tetragonal YVO₄ (I4₁/amd), Y-site Nb, on 1 of 6 sublattice sites by vdW-DF2 (remark: doubtful: it includes the strain energy of another functional's geometry) => substitutional energy 5.46 eV
trigonal Ba₅V₅O₁₄ (P3̄m1), vanadium-site Hf (site 2 of 3), on 1 of 5 sublattice sites by PBEsol (remark: doubtful) => substitutional energy -1.71 eV
cubic YB₆ (Pm3̄m), B-site P, on 1 of 48 sublattice sites by PBEsol (remark: doubtful) => substitutional energy 3.11 eV
rhombohedral In₆Sn (R3̄), Sn-site Cd, on 1 of 5 sublattice sites by HSE06 (remark: doubtful: it includes the strain energy of another functional's geometry) => substitutional energy -0.04 eV
hexagonal Sc₃Rh₂In₃ (P6̄2m), Rh-site Ru, on 1 of 6 sublattice sites by LDA (remark: doubtful: it includes the strain energy of another functional's geometry) => substitutional energy 1.10 eV
NbMoCo6 (Pmm2), Fe substituting for Mo, 1 in 4 by r2SCAN+rVV10 (remark: doubtful: it includes the strain energy of another functional's geometry) => substitutional energy 0.04 eV
orthorhombic SrSnO₃ (Imma), Sr-site Y, on 1 of 6 sublattice sites by r²SCAN => substitutional energy -0.18 eV
GdOCl (P4/nmm), Se substituting for Cl, 1 in 8 by PET-OMat-S (machine-learned potential) => substitutional energy 2.73 eV